First-principles data

## Ir3Nd2Ge5 (Ibam, no. 72)
DFT-r2SCAN results
shear modulus: 65.6 GPa
Young's modulus: 172 GPa
Poisson ratio: 0.31
density: 11 g/cm³
hydrostatic bulk modulus: 147 GPa
universal anisotropy index: 0.19

## Ca4SrBa4 (I4/mmm, no. 139)
DFT-r2SCAN results
elastic constant (C11): 24.1 GPa
elastic constant (C12): -0.9 GPa
elastic constant (C13): 9.4 GPa
elastic constant (C33): 15.3 GPa
elastic constant (C44): 10.4 GPa
elastic constant (C66): 1.2 GPa

## AlRhNi8La2 (Cmmm, no. 65)
DFT-r2SCAN results
plasma frequency: 3.00 eV
rms Fermi velocity: 2.70 ×10⁵ m/s
resistivity times mean free path: 16.0 ×10⁻¹⁶ Ω m²
lowest plasma frequency: 2.78 eV
highest plasma frequency: 3.13 eV
resistivity times mean free path along best axis: 14.6 ×10⁻¹⁶ Ω m²

## Ba3TlI2 (Immm, no. 71)
r²SCAN+rVV10 results
plasma frequency: 1.97 eV
rms Fermi velocity: 3.51 ×10⁵ m/s
resistivity times mean free path: 48.9 ×10⁻¹⁶ Ω m²
lowest plasma frequency: 1.14 eV
highest plasma frequency: 2.91 eV
resistivity times mean free path along best axis: 25.6 ×10⁻¹⁶ Ω m²

## PtPbCl6 (R-3m, no. 166)
r²SCAN+rVV10 results
gap slope with pressure: 29.5 meV/GPa
calculated gap slope with log volume: -0.26 eV
calculated least direct gap slope with log volume: -1.61 eV
hydrostatic bulk modulus: 8.9 GPa

## In5ZnZr6 (Cmmm, no. 65)
DFT-r2SCAN results
mean interband ε2 from 800 to 2500 nm: 23

## Sc4NTe3 (Cmmm, no. 65)
DFT-HSE06 results
calculated band gap: 0.0 eV

## V2Te3 (C2/m, no. 12)
r²SCAN+rVV10 results
gap slope with pressure: -21.6 meV/GPa
calculated gap slope with log volume: 0.54 eV
calculated least direct gap slope with log volume: 1.01 eV
log moment slope with log volume: 0.84
hydrostatic bulk modulus: 25.2 GPa

## SiH2 (P21/m, no. 11)
r²SCAN + SOC results
r2SCAN gap with the coupling: 3.77 eV

## WTaSe4 (P-6m2, no. 187)
r²SCAN+rVV10 results
resistivity times mean free path along worst axis: 351 ×10⁻¹⁶ Ω m²
spin polarisation of current: -8 %

## SnMgRb2S4 (I-4, no. 82)
r²SCAN+rVV10 results
calculated least direct gap: 3.00 eV
calculated band gap with spin-orbit coupling: 3.00 eV

## MoHgCsCl6 (P312, no. 149)
DFT-HSE06 results
calculated band gap: 3.0 eV

## PaLiGeS4 (Imma, no. 74)
DFT-r2SCAN results
mean Bader basin volume (Li): 4.3 Å³
mean Bader basin volume (Pa): 18.9 Å³
mean Bader basin volume (Ge): 16.5 Å³
mean Bader basin volume (S): 32.3 Å³

## SrRa2Se3 (P-3m1, no. 164)
r²SCAN+rVV10 results
mean Bader basin volume (Ra): 32.6 Å³
mean Bader basin volume (Sr): 20.6 Å³
mean Bader basin volume (Se): 43.9 Å³

## Sb5O7I (P-62c, no. 190)
DFT-HSE06 results
calculated band gap: 3.5 eV
experiment: Sb5O7I (2MC, P21/c): optical gap = 3.3 eV (single crystal, 298 K, optical absorption edge)

## La2AgGa (P4/mmm)
DFT-r2SCAN results
site moments (La): 0.11 μB